Crystal; Symmetry; System; Method; Density of states N(E) averaged over approximately E_F ± 0.4 eV [states/eV per atom]
TiW2; P-3m1; Nb substituting for Ti, 1 in 9; PBEsol; 0.864
PdAu; R3̄m; gallium substituting for gold, 1 in 16; PBEsol; 0.597
TaW₂MoS₈; P6̄m2; arsenic substituting for sulfur (site 4 of 4), 1 in 24; PBE+D3(BJ); 0.207
AlBNP; Pmm2; C substituting for N, 25% C; PBEsol; 0.137
TiSiGe; C2/m; -; r²SCAN; 0.293
B₃N₂P; P3m1; carbon substituting for nitrogen (site 2 of 2), 1 in 8; PBEsol; 0.043
Ga₃NAs₂; Cm; -; PBE; 0.064
TaNb₂N₃; P2₁/m; -; PBEsol; 0.406